Calculated properties

Q: What does r²SCAN give for an H on metal at interstitial H (charge -1) in amorphous InZnO_x (In/Zn = 1/3) (remark: such values missed their lab check, which had only other elements; a learned potential made the glass; some sites may ionize in a larger cell; some sites aren't minima in HSE06; some sites include a lasting rearrangement of the glass; most sites probably have a lower form)?
A: The size of the quadrupole coupling C_Q of ²H (mean over the 15 sites where it's bonded to 2 Zn) is 0.055 MHz and the size of the quadrupole coupling C_Q of ²H (mean over the 3 sites where it's bonded to 3 Zn) is 0.060 MHz.

Task: estimate the HSE06 on r2SCAN geometries result for an H on metal at interstitial H (charge -1) in amorphous 1:3:6 indium-gallium-zinc oxide (remark: such values missed their lab check, which had only other elements; a learned potential made the glass; some sites include a lasting rearrangement of the glass; most sites probably have a lower form).
Answer: size of the quadrupole coupling C_Q of ²H (mean over 32 sites) 0.061 MHz, size of the quadrupole coupling C_Q of ²H (lowest of 32 sites) 0.038 MHz, size of the quadrupole coupling C_Q of ²H (highest of 32 sites) 0.078 MHz, scatter (1σ) of the size of the quadrupole coupling C_Q of ²H (over 32 sites) 0.013 MHz, size of the quadrupole coupling C_Q of ²H (mean over the 6 sites where it's bonded to 1 Ga and 1 Zn) 0.062 MHz and size of the quadrupole coupling C_Q of ²H (mean over the 4 sites where it's bonded to 1 In and 1 Zn) 0.068 MHz

Q: What does HSE06 on r2SCAN geometries give for an H on metal at an O vacancy holding two H (charge 0) in amorphous In-Ga oxide (In:Ga = 2:1) (remark: such values missed their lab check, which had only other elements; a learned potential made the glass; some sites aren't minima in HSE06; some sites include a lasting rearrangement of the glass)?
A: The size of the quadrupole coupling C_Q of ²H (mean over 16 sites) is 0.060 MHz, the size of the quadrupole coupling C_Q of ²H (lowest of 16 sites) is 0.031 MHz, the size of the quadrupole coupling C_Q of ²H (highest of 16 sites) is 0.090 MHz, the scatter (1σ) of the size of the quadrupole coupling C_Q of ²H (over 16 sites) is 0.019 MHz, the size of the quadrupole coupling C_Q of ²H (mean over the 5 sites where it's bonded to 2 In) is 0.044 MHz and the size of the quadrupole coupling C_Q of ²H (mean over the 8 sites where it's bonded to 1 In and 1 Ga) is 0.072 MHz.

Task: estimate the r²SCAN result for a hydroxyl's H at an O vacancy holding two H (charge +2) in amorphous GaZnO_x (Ga/Zn = 1/5) (remark: such values missed their lab check, which had only other elements; a learned potential made the glass; some sites include a lasting rearrangement of the glass).
Answer: size of the quadrupole coupling C_Q of ²H (mean over 7 sites) 0.276 MHz, size of the quadrupole coupling C_Q of ²H (lowest of 7 sites) 0.201 MHz, size of the quadrupole coupling C_Q of ²H (highest of 7 sites) 0.305 MHz and scatter (1σ) of the size of the quadrupole coupling C_Q of ²H (over 7 sites) 0.036 MHz

Task: estimate the LAK on r2SCAN geometries result for an H on metal at an O vacancy holding one H (charge -1; with two electrons trapped on metals) in amorphous 2:1:3 indium-gallium-zinc oxide (remark: such values missed their lab check, which had only other elements; a learned potential made the glass; most sites may ionize in a larger cell; some sites aren't minima in HSE06; some sites include a lasting rearrangement of the glass; most sites are probably less stable than at charge +1).
Answer: size of the quadrupole coupling C_Q of ²H (mean over the 5 sites where it's bonded to 2 Zn) 0.052 MHz

Q: What does r²SCAN give for an H on metal at interstitial H (charge -1) in amorphous 5:1:3 indium-gallium-zinc oxide (remark: such values missed their lab check, which had only other elements; a learned potential made the glass; some sites include a lasting rearrangement of the glass; most sites probably have a lower form)?
A: The size of the quadrupole coupling C_Q of ²H (mean over 24 sites) is 0.052 MHz, the size of the quadrupole coupling C_Q of ²H (lowest of 24 sites) is 0.022 MHz, the size of the quadrupole coupling C_Q of ²H (highest of 24 sites) is 0.096 MHz, the scatter (1σ) of the size of the quadrupole coupling C_Q of ²H (over 24 sites) is 0.020 MHz, the size of the quadrupole coupling C_Q of ²H (mean over the 8 sites where it's bonded to 2 In) is 0.052 MHz and the size of the quadrupole coupling C_Q of ²H (mean over the 8 sites where it's bonded to 1 In and 1 Zn) is 0.055 MHz.

Q: What does LAK on r2SCAN geometries give for a hydroxyl's H at interstitial H (charge +1) in amorphous In-Zn oxide (In:Zn = 1:5) (remark: such values missed their lab check, which had only other elements; a learned potential made the glass; some sites include a lasting rearrangement of the glass)?
A: The size of the quadrupole coupling C_Q of ²H (mean over 27 sites) is 0.222 MHz, the size of the quadrupole coupling C_Q of ²H (lowest of 27 sites) is 0.123 MHz, the size of the quadrupole coupling C_Q of ²H (highest of 27 sites) is 0.307 MHz, the scatter (1σ) of the size of the quadrupole coupling C_Q of ²H (over 27 sites) is 0.058 MHz, the size of the quadrupole coupling C_Q of ²H (mean over the 6 sites where its O is bonded to 1 In and 2 Zn) is 0.216 MHz and the size of the quadrupole coupling C_Q of ²H (mean over the 19 sites where its O is bonded to 3 Zn) is 0.226 MHz.

Q: What does LAK on r2SCAN geometries give for an H on metal at an O vacancy holding one H (charge -1; with two electrons trapped on metals) in amorphous 2:3:1 indium-gallium-zinc oxide (remark: such values missed their lab check, which had only other elements; a learned potential made the glass; some sites may ionize in a larger cell; some sites aren't minima in HSE06; some sites include a lasting rearrangement of the glass; most sites are probably less stable than at charge +1)?
A: The size of the quadrupole coupling C_Q of ²H (mean over the 11 sites where it's bonded to 1 In and 1 Ga) is 0.070 MHz and the size of the quadrupole coupling C_Q of ²H (mean over the 3 sites where it's bonded to 1 In and 1 Zn) is 0.044 MHz.